DFT results

According to DFT (r2SCAN), intermetallic Hf2Zn(103) surface (I4/mmm) has a specific surface energy of 1.91 J/m².
According to DFT (r2SCAN), a (101)-oriented surface of Rb2ZnSnS4 (rubidium zinc tin sulfide) (I-4) (remark: perhaps lowered by a distortion) has a specific surface energy of 0.32 J/m².
At the r2SCAN+rVV10 level, NaZnPO4(100) surface (P2_1/c) shows a specific surface energy of 0.66 J/m².
At the DFT (r2SCAN) level, intermetallic Ti2MnFe3(0001) surface (P6_3/mmc) shows a specific surface energy of 2.36 J/m².
According to DFT (r2SCAN), intermetallic Fe2Co3Al(0001) surface (P-3m1) has a specific surface energy of 2.85 J/m².
According to r2SCAN+rVV10, intermetallic Ta5Mo(103) surface (P4/mmm) has a specific surface energy of 2.97 J/m².
At the DFT (r2SCAN) level, the (011) surface of Zr3PbC (Cmcm) shows a specific surface energy of 1.58 J/m².
At the DFT (r2SCAN) level, intermetallic SrAuIn(112) surface (Pnma) shows a specific surface energy of 0.73 J/m².
According to DFT (r2SCAN), Ag4CdSi2S7(001) surface (Cc) has a specific surface energy of 0.37 J/m².
According to DFT (r2SCAN), the (01-1) surface of CuGa7Si8O28 (P1) has a specific surface energy of 1.27 J/m².
According to DFT (r2SCAN), the (061) surface of YScAl (Cmcm) has a specific surface energy of 1.35 J/m².
According to DFT (r2SCAN), a (011)-oriented surface of La3HgO2 (lanthanum mercury oxide) (Immm) has a specific surface energy of 0.77 J/m².